With DFT (LDA), we obtain for trigonal ordered Mg0.5Zn0.5O [P3m1] a heat of formation of -2.19 eV/atom.
With PBE+D3, we obtain for SnCdO2 [P4mm] a volume per atom of 18.2 Å³ per atom.
Calculations on rhombohedral Sc4GaAl2N7 [R3m] with PET-OMat-S+D3(BJ) (machine-learned potential) yield a Voigt–Reuss–Hill shear modulus of 133.4 GPa, a Young's modulus (Voigt–Reuss–Hill average) of 332.8 GPa, a second-order elastic constant C11 of 431.6 GPa, a second-order elastic constant C12 of 130.8 GPa, a second-order elastic constant C13 of 100.3 GPa and a second-order elastic constant C33 of 447.9 GPa.
With DFT-PBEsol, we obtain for MgCdZn4O6 [P2/m] (-1.6% biaxial strain in the (001) plane) (remark: doubtful) a hole effective mass mh* harmonically averaged over directions of 0.699 m_e.